Simulation summary

r²SCAN+rVV10 predicts that a Mg atom (bonded to 6 C, and to 2 N of the surface) of intact adsorbed MgCp2 on non-crystalline Si3N4 functionalized with NH2 at 4.3 groups/nm² and NH at 4.3 groups/nm² (coverage 0.86 per nm²) (remark: one small patch, and a learned potential made the glass; the surface is metastable, as it has a lower form; partly dissociated, with a bond stretched by over 18%) has a shortest Mg-C bond distance of 2.32 angstrom, a length of the longest magnesium–carbon bond of 2.55 angstrom, a minimum Mg–N bond distance to the substrate of 2.18 angstrom, a largest Mg(adsorbate)–N(surface) bond distance of 2.24 angstrom and a vertical distance above the highest heavy atom of the adsorbate-free surface of 1.0 angstrom.